First-principles data

cubic Laves phase Mn2U, (110) surface plane, top layer half a plane of Mn, then UMn by r2SCAN => tensile surface stress averaged over directions 0.3 N/m
CuYO3 (Pnma), (100) surface plane, top layer 2 O, then Y by r2SCAN => tensile surface stress averaged over directions -0.4 N/m
MnCs3F7 (P4/mbm), (100) surface plane, top layer Cs, then F by r²SCAN+U => tensile surface stress averaged over directions 0.2 N/m
Hf6C5 (C2/m), (131) surface plane, top layer Hf6C5, then Hf6C5 by r2SCAN => tensile surface stress averaged over directions 2.9 N/m